First-principles data

crystal & space group & case & theory & result \\
\hline
Ru & P63/mmc, no. 194 & in uniaxial strain normal to (11-20), lateral lattice held & DFT-r2SCAN & distance between the Ru-Ru neighbours that the load stretches most (at 0% tensile strain) 2.704 Å; distance between the Ru-Ru neighbours that the load stretches most (at 1.2% tensile strain) 2.737 Å; distance between the Ru-Ru neighbours that the load stretches most (at 3% tensile strain) 2.785 Å; distance between the Ru-Ru neighbours that the load stretches most (at 6% tensile strain) 2.866 Å; distance between the Ru-Ru neighbours that the load stretches most (at 9% tensile strain) 2.948 Å \\
RuAl & Pm-3m & in tension along [100], other stresses relaxed & DFT-r2SCAN & distance between the Ru-Ru neighbours that the load stretches most (at 20% tensile strain) 3.577 Å \\